Simulation summary

Within HSE06 on r2SCAN geometries, an O atom (bonded to 2 In, 1 Ga and 1 Zn; 3.04 Å from the defect) at interstitial H (charge -1; as H on metal; nearest metals In at 1.9 Å, In at 2.1 Å, Zn at 2.7 Å, Zn at 2.9 Å and In at 3.1 Å) in amorphous InGaZnO_x (In/Ga/Zn molar ratio 5/1/6) (remark: such values missed their lab check; a learned potential made the glass; usually not the lowest form at this charge) is found to have a NQCC C_Q for ¹⁷O of -2.35 MHz.
An O atom (bonded to 3 Ga; 2.83 Å from the defect) at an O vacancy holding one H (charge +1; as H on metal; the missing O was bonded to 2 In and 2 Ga; nearest metals Ga at 1.9 Å, In at 2.1 Å, In at 2.3 Å, Ga at 2.5 Å and Ga at 3.7 Å) in amorphous InGaO_x (In/Ga = 1/2) was studied in LAK on r2SCAN geometries (remark: such values missed their lab check; a learned potential made the glass; the structure isn't a minimum in HSE06), where its NQCC C_Q for ¹⁷O equals 4.06 MHz.
An O atom (bonded to 1 In, 1 Ga and 1 Zn; to 1 In, 1 Ga and 2 Zn without the defect; 2.54 Å from the defect) at an O vacancy (charge 0; the missing O was bonded to 2 In, 1 Ga and 1 Zn; nearest metals Ga at 1.6 Å, In at 1.9 Å, Zn at 2.3 Å, In at 2.7 Å and Ga at 3.0 Å) in amorphous InGaZnO_x (In/Ga/Zn molar ratio 1/1/2) was studied in r2SCAN meta-GGA (remark: such values missed their lab check; a learned potential made the glass; includes a lasting rearrangement of the glass), where its NQCC C_Q for ¹⁷O equals 5.23 MHz and its electric field gradient asymmetry parameter equals 0.41.
Within HSE06 on r2SCAN geometries, an O atom (bonded to 1 In and 2 Ga; 3.05 Å from the defect) at an O vacancy (charge 0; the missing O was bonded to 1 In and 2 Ga; nearest metals Ga at 1.4 Å, In at 1.9 Å, Ga at 2.2 Å, In at 3.6 Å and Ga at 3.7 Å) in amorphous In-Ga oxide (In:Ga = 1:1) (remark: such values missed their lab check; a learned potential made the glass) is found to have a NQCC C_Q for ¹⁷O of 5.59 MHz.
An O atom (bonded to 1 In, 1 Ga and 1 Zn; 2.86 Å from the defect) at an O vacancy holding one H (charge -1; as H on metal; the missing O was bonded to 2 Ga and 1 Zn; nearest metals Ga at 1.7 Å, Zn at 1.9 Å, Ga at 2.5 Å, Zn at 3.2 Å and Ga at 3.3 Å) in amorphous In-Ga-Zn oxide (In:Ga:Zn = 1:3:6) was studied in HSE06 on r2SCAN geometries (remark: such values missed their lab check; a learned potential made the glass; it may ionize in a larger cell; metals trap two of the electrons, and in HSE06 such forms are almost never as stable as charge +1), where its NQCC C_Q for ¹⁷O equals 3.95 MHz.
An O atom (bonded to 3 Ga; 2.59 Å from the defect) at an O vacancy holding two H (charge 0; as two H on metals; the missing O was bonded to 2 Ga and 1 Zn; nearest metals Ga at 1.7 Å, Ga at 1.9 Å, Zn at 2.0 Å, Ga at 3.0 Å and Ga at 3.2 Å) in amorphous GaZnO_x (Ga/Zn = 5/1) was studied in HSE06 on r2SCAN geometries (remark: such values missed their lab check; a learned potential made the glass), where its NQCC C_Q for ¹⁷O equals 6.52 MHz.
Within HSE06 on r2SCAN geometries, an O atom (bonded to 1 Ga and 2 Zn; 3.19 Å from the defect) at an O vacancy holding two H (charge +2; as one H on metal and a hydroxyl; the missing O was bonded to 1 Ga and 3 Zn; nearest metals Ga at 1.7 Å, Zn at 2.3 Å, Zn at 2.8 Å, Zn at 3.0 Å and Zn at 3.4 Å) in amorphous GaZnO_x (Ga/Zn = 1/2) (remark: such values missed their lab check; a learned potential made the glass) is found to have a NQCC C_Q for ¹⁷O of 4.80 MHz.
Within r2SCAN with semicore states, an O atom (bonded to 1 In and 3 Zn at 1.97 to 2.16 Å) (the higher in coupling of 2 such) in amorphous InZnO_x (In/Zn = 1/2) (melt-quench model no. 4, without defects) (remark: such values missed their lab check; a learned potential made the glass) is found to have a NQCC C_Q for ¹⁷O of -2.43 MHz.
Within LAK on r2SCAN geometries, an O atom (bonded to 3 In and 1 Zn; 3.02 Å from the defect) at an O vacancy with one H 3.3 Å away (charge -1; as H on metal; the missing O was bonded to 2 Ga and 1 Zn; the metals nearest to the vacant site are Ga at 1.6 Å, In at 2.0 Å, Ga at 2.2 Å, Zn at 3.3 Å and In at 3.7 Å) in amorphous InGaZnO_x (In/Ga/Zn molar ratio 10/1/1) (remark: such values missed their lab check; a learned potential made the glass; it may ionize in a larger cell; metals trap two of the electrons, and in HSE06 such forms are almost never as stable as charge +1; includes a lasting rearrangement of the glass) is found to have a NQCC C_Q for ¹⁷O of -1.48 MHz.
Within LAK on r2SCAN geometries, an O atom (bonded to 1 In and 2 Ga at 1.83 to 2.11 Å) in amorphous InGaZnO_x (In/Ga/Zn molar ratio 3/2/1) (melt-quench model no. 5, without defects) (remark: such values missed their lab check; a learned potential made the glass) is found to have a NQCC C_Q for ¹⁷O of 4.49 MHz.
An O atom (bonded to 3 In and 1 Ga; 2.79 Å from the defect) at an O vacancy holding one H (charge -1; as H on metal; the missing O was bonded to 1 In and 2 Ga; nearest metals Ga at 1.6 Å, In at 1.7 Å, Ga at 2.1 Å, In at 3.5 Å and In at 3.6 Å) in amorphous InGaZnO_x (In/Ga/Zn molar ratio 4/1/1) was studied in LAK on r2SCAN geometries (remark: such values missed their lab check; a learned potential made the glass; it may ionize in a larger cell; metals trap two of the electrons, and in HSE06 such forms are almost never as stable as charge +1), where its NQCC C_Q for ¹⁷O equals -1.20 MHz.
An O atom (bonded to 2 In and 1 Zn; 3.01 Å from the defect) at an O vacancy (charge +2; the missing O was bonded to 3 In; nearest metals In at 2.4 Å, In at 2.5 Å, In at 3.0 Å, Zn at 3.1 Å and In at 3.2 Å) in amorphous InGaZnO_x (In/Ga/Zn molar ratio 3/1/1) was studied in LAK on r2SCAN geometries (remark: such values missed their lab check; a learned potential made the glass), where its NQCC C_Q for ¹⁷O equals 5.44 MHz.